Computed values

rev-vdW-DF2 run on MgCdO2 (P4/mmm) (remark: doubtful) finished: electronic DOS in a window of about ±0.2 eV centered on the Fermi energy = 0.041 states/eV per atom
PBE run on NbPtSi (F-43m), at 16 GPa finished: electronic DOS in a window of about ±0.2 eV centered on the Fermi energy = 1.242 states/eV per atom, mean Fermi velocity ⟨v_F⟩ = 2.465 10⁵ m/s
PBE run on B2 AuZn finished: electronic DOS in a window of about ±0.2 eV centered on the Fermi energy = 0.241 states/eV per atom, mean Fermi velocity ⟨v_F⟩ = 15.22 10⁵ m/s
PW91 run on MgAgCu (Imma), ε_[010] = -1%, uniaxial finished: electronic DOS in a window of about ±0.2 eV centered on the Fermi energy = 0.385 states/eV per atom
revPBE run on Pt3Al (Pm-3m), +3% uniaxial strain along [110] finished: electronic DOS in a window of about ±0.2 eV centered on the Fermi energy = 0.663 states/eV per atom, mean Fermi velocity ⟨v_F⟩ = 3.844 10⁵ m/s
LDA run on Pt (Fm-3m) finished: electronic DOS in a window of about ±0.2 eV centered on the Fermi energy = 1.744 states/eV per atom, mean Fermi velocity ⟨v_F⟩ = 4.402 10⁵ m/s, isotropic shear modulus μ (Hill approximation) = 68.06 GPa, polycrystalline Young's modulus (Hill) = 190.4 GPa, elastic modulus C11 = 375.3 GPa, elastic modulus C12 = 281.5 GPa; vs experiment: shear modulus 63 GPa, Young's modulus 171 GPa (fcc, 293 K, static), C11 347 GPa (fcc), C12 250.7 GPa (fcc, 298 K)
PBE run on AgAlMn2O6 (P4/mmm) (remark: doubtful) finished: electronic DOS in a window of about ±0.2 eV centered on the Fermi energy = 0.121 states/eV per atom, spin polarisation in the vicinity of the Fermi level = 98.18 %
r2SCAN run on ReMoTe4, two-dimensional crystal finished: electronic DOS in a window of about ±0.2 eV centered on the Fermi energy = 0.316 states/eV per atom
LDA run on ZrTi2VSi4 (Pmmm), under 12 GPa finished: electronic DOS in a window of about ±0.2 eV centered on the Fermi energy = 0.561 states/eV per atom
PBEsol run on Ti5C2N3 (R-3m), under biaxial strain of +2% in the (0001) plane, other dimensions fixed finished: electronic DOS in a window of about ±0.2 eV centered on the Fermi energy = 0.303 states/eV per atom, ΔE vs. the undeformed cell = 15.71 meV per atom, avg. in-plane stress (+ = tension) = 12.92 GPa
PBEsol run on RuIrAg2Al5 (Pmm2) finished: electronic DOS in a window of about ±0.2 eV centered on the Fermi energy = 0.684 states/eV per atom, spin polarisation in the vicinity of the Fermi level = -21.37 %, maximum local spin moment = 0.616 Bohr magnetons
r2SCAN run on HfW2N3 (P-3m1), in the HfNb2N3 lattice finished: electronic DOS in a window of about ±0.2 eV centered on the Fermi energy = 0.435 states/eV per atom
r2SCAN run on B2 TaMo, (111) in-plane biaxial strain of +1.5% finished: electronic DOS in a window of about ±0.2 eV centered on the Fermi energy = 0.629 states/eV per atom, mean Fermi velocity ⟨v_F⟩ = 7.495 10⁵ m/s, ΔE vs. the undeformed cell = 6.411 meV per atom, avg. in-plane stress (+ = tension) = 4.339 GPa
LDA run on FeB-type titanium monoboride, shear strain of +2.25% between the [100] and [001] directions finished: electronic DOS in a window of about ±0.2 eV centered on the Fermi energy = 0.514 states/eV per atom
PBE+D2 run on 1T-niobium diselenide finished: electronic DOS in a window of about ±0.2 eV centered on the Fermi energy = 0.587 states/eV per atom, mean Fermi velocity ⟨v_F⟩ = 4.719 10⁵ m/s
RPBE run on Ti2MoRu3 (P4/mmm) finished: electronic DOS in a window of about ±0.2 eV centered on the Fermi energy = 0.633 states/eV per atom
PBEsol run on WMoFeB2 (Cmmm) finished: electronic DOS in a window of about ±0.2 eV centered on the Fermi energy = 0.520 states/eV per atom, spin polarisation in the vicinity of the Fermi level = -36.17 %, maximum local spin moment = 1.534 Bohr magnetons
PBE run on WGeSi (I4mm) finished: electronic DOS in a window of about ±0.2 eV centered on the Fermi energy = 0.176 states/eV per atom, mean Fermi velocity ⟨v_F⟩ = 4.766 10⁵ m/s, isotropic shear modulus μ (Hill approximation) = 150.3 GPa, polycrystalline Young's modulus (Hill) = 355.2 GPa, elastic modulus C11 = 347.7 GPa, elastic modulus C12 = 116.5 GPa
r²SCAN+rVV10 run on InGaNAs (Pmm2) finished: electronic DOS in a window of about ±0.2 eV centered on the Fermi energy = 0.220 states/eV per atom, mean Fermi velocity ⟨v_F⟩ = 5.154 10⁵ m/s
AM05 run on niobium monocarbide (P6_3/mmc), in the NbN lattice finished: electronic DOS in a window of about ±0.2 eV centered on the Fermi energy = 0.528 states/eV per atom
WC run on AuCu3Sn4 (P2/m), under biaxial strain of +1.5% in the (001) plane, other dimensions fixed finished: electronic DOS in a window of about ±0.2 eV centered on the Fermi energy = 0.334 states/eV per atom
r²SCAN+rVV10 run on MoTiN2 (P4/mmm) (remark: doubtful) finished: electronic DOS in a window of about ±0.2 eV centered on the Fermi energy = 0.568 states/eV per atom
r2SCAN run on Pd2GeSi (Pmma) finished: electronic DOS in a window of about ±0.2 eV centered on the Fermi energy = 0.234 states/eV per atom
r2SCAN run on BaFeO3 (Pm-3m), shear strain of +2.25% between the [001] and [110] directions finished: electronic DOS in a window of about ±0.2 eV centered on the Fermi energy = 0.120 states/eV per atom, spin polarisation in the vicinity of the Fermi level = 80.76 %, maximum local spin moment = 3.288 Bohr magnetons, ΔE vs. the undeformed cell = 2.383 meV per atom, shearing stress = 2.782 GPa
LDA run on Pb2CGe (P-4m2), +0.75% shear strain between [001] and [100] finished: electronic DOS in a window of about ±0.2 eV centered on the Fermi energy = 0.305 states/eV per atom, ΔE vs. the undeformed cell = 0.110 meV per atom, shearing stress = 0.191 GPa
PBEsol run on rock-salt zirconium mononitride (Fm-3m), (001) in-plane biaxial strain of -1.2% finished: electronic DOS in a window of about ±0.2 eV centered on the Fermi energy = 0.320 states/eV per atom, mean Fermi velocity ⟨v_F⟩ = 10.38 10⁵ m/s, ΔE vs. the undeformed cell = 7.471 meV per atom, avg. in-plane stress (+ = tension) = -8.436 GPa
PBEsol+U run on cubic CaMoO3 (remark: doubtful) finished: electronic DOS in a window of about ±0.2 eV centered on the Fermi energy = 0.346 states/eV per atom
rev-vdW-DF2 run on Pt3PdGe2Si2 (Pm), ε_[100] = -1.6%, uniaxial finished: electronic DOS in a window of about ±0.2 eV centered on the Fermi energy = 0.256 states/eV per atom
rev-vdW-DF2 run on WVS2Se2 (P3m1), (0001) in-plane biaxial strain of -1.2% finished: electronic DOS in a window of about ±0.2 eV centered on the Fermi energy = 0.330 states/eV per atom, spin polarisation in the vicinity of the Fermi level = -24.31 %, maximum local spin moment = 0.691 Bohr magnetons, ΔE vs. the undeformed cell = 4.106 meV per atom, avg. in-plane stress (+ = tension) = -2.826 GPa
LAK run on Ca2AuGaO4 (P4/mmm) finished: electronic DOS in a window of about ±0.2 eV centered on the Fermi energy = 0.142 states/eV per atom
PBEsol run on CoCuAl2 (P4/mmm) finished: electronic DOS in a window of about ±0.2 eV centered on the Fermi energy = 0.484 states/eV per atom
PBEsol run on Sr2PVO6 (P4/mmm) finished: electronic DOS in a window of about ±0.2 eV centered on the Fermi energy = 0.204 states/eV per atom, spin polarisation in the vicinity of the Fermi level = 47.18 %, maximum local spin moment = 1.260 Bohr magnetons